Computed values

Calculations on gaseous RhCp(C2H4)2⁺ (doublet, cation of: (cyclopentadienyl)bis(ethylene)rhodium) with ωB97X-D3(BJ) yield a shortest center-to-ligand Rh-C distance of 2.175 Å, a center-to-ligand d_max(Rh–C) of 2.270 Å, a C2H4-Rh-C2H4 angle of 96 degrees, a smallest C2H4-Rh-Cp angle of 130 degrees and a largest C2H4-Rh-Cp angle of 131 degrees.

With ωB97X-D3(BJ), we obtain for gaseous RhCp(C2H4)(CO)⁺ (doublet, cation of: carbonyl(cyclopentadienyl)(ethylene)rhodium) a shortest center-to-ligand Rh-C distance of 1.940 Å, a center-to-ligand d_max(Rh–C) of 2.272 Å, a C-Rh-C2H4 angle of 96 degrees, a C–Rh–Cp bond angle of 129 deg and a C2H4-Rh-Cp angle of 130 degrees.

With ωB97X-D3(BJ), we obtain for gaseous RhCp(CO)(PH3)⁻ (doublet, anion of: carbonyl(cyclopentadienyl)(phosphine)rhodium) a shortest center-to-ligand Rh-C distance of 1.840 Å, a center-to-ligand d_max(Rh–C) of 2.726 Å, a Rh–P interatomic distance of 2.191 Å, a C–Rh–Cp bond angle of 138 deg, a ∠C–Rh–P of 93 deg and a Cp(centroid)–Rh–P angle of 129 deg.

With PBE0-D3(BJ), we obtain for gaseous RhCp(CO)2 a shortest Rh-C bond length (center to ligand) of 1.846 Å, an upper end of the range of central Rh to ligand C distances of 2.288 Å, an intrinsic atomic orbital partial charge on the central rhodium of 0.55 e and a q_Bader(Rh), central atom of 0.47 e.

Calculations on gaseous RhCp(CO)(CNMe) (CNMe: methyl isocyanide) with PBE0-D3(BJ) yield a shortest Rh-C bond length (center to ligand) of 1.829 Å, an upper end of the range of central Rh to ligand C distances of 2.300 Å, an intrinsic atomic orbital partial charge on the central rhodium of 0.52 e and a q_Bader(Rh), central atom of 0.45 e.

With ωB97X-D3(BJ), we obtain for gaseous Rh(allyl) (name: (allyl)rhodium) a shortest center-to-ligand Rh-C distance of 2.028 Å and a center-to-ligand d_max(Rh–C) of 2.045 Å.

Calculations on gaseous Rh(allyl)(CO)⁺ (doublet, cation of: (allyl)(carbonyl)rhodium) with ωB97X-D3(BJ) yield a shortest center-to-ligand Rh-C distance of 2.000 Å, a center-to-ligand d_max(Rh–C) of 2.223 Å and a C-Rh-allyl angle of 136 degrees.

Calculations on gaseous RhCp(CO)(PEt3) with PBE0-D3(BJ) yield a shortest Rh-C bond length (center to ligand) of 1.808 Å, an upper end of the range of central Rh to ligand C distances of 2.301 Å, a d(Rh-P), centre to ligand of 2.225 Å, an intrinsic atomic orbital partial charge on the central rhodium of 0.35 e and a q_Bader(Rh), central atom of 0.23 e.